DFT results

formula & symmetry & method & computed smallest valence-to-conduction band gap at the same k-point [eV] \\
\hline
InTaO4 & C2/m & RS-DDH & 6.522 \\